DFT results

Calculations on the (111) facet of rhenium manganese aluminum carbide (ReMn2AlC) in No. 123 with r2SCAN yield a vacuum work function of 4.9 eV.

With r2SCAN, we obtain for the La-Cr compound LaCr3 in No. 129 a formation energy per atom of 0.1 eV/atom.

With r2SCAN+rVV10, we obtain for Nb2Ni3P4 in R-3m a total magnetic moment per atom of 0.0 Bohr magnetons per atom.

Calculations on chromium iridium selenide (Cr2IrSe5) in No. 15 with r2SCAN+rVV10 yield a formation energy per atom of -0.5 eV/atom.

With r2SCAN+rVV10, we obtain for NiScSe in P-1 a mean atomic volume of 18 A^3/atom.

Calculations on ReFe in P4/nmm with r2SCAN with spin-orbit coupling, self-consistent yield a magnetic anisotropy constant K (r²SCAN, self-consistent) of 6.57 MJ/m³ and a MCA energy per magnetic atom calculated self-consistently with r²SCAN of 1.093 meV.

Calculations on cobalt zinc antimonide (Co2Zn3Sb4) in No. 4 with r2SCAN+rVV10 yield a formation energy per atom of 0.0 eV/atom.

With r2SCAN, we obtain for the U-Mn-Ir-Sn compound UMnIrSn in No. 216 a mean atomic volume of 19 A^3/atom.

With r2SCAN, we obtain for hexagonal MoSi2 a total magnetic moment per atom of 0.0 Bohr magnetons per atom.

Calculations on sodium barium bismuth oxide (NaBa2BiO) in No. 123 with r2SCAN+rVV10 yield a D_calc of 6.01 g/cm^3, an energy relative to competing phases of 13 meV per atom and a cohesion energy of 3.90 eV/atom.

With r2SCAN+rVV10, we obtain for magnesium niobium selenide (MgNbSe3) in No. 2 a formation energy per atom of -1.0 eV/atom.

With r2SCAN, we obtain for the Fe-Zn compound FeZn in No. 123 a D_calc of 8.04 g/cm^3, an energy relative to competing phases of 9 meV per atom, a cohesion energy of 3.07 eV/atom and an electronic density of states at the Fermi level N(EF) of 0.40 per eV per atom.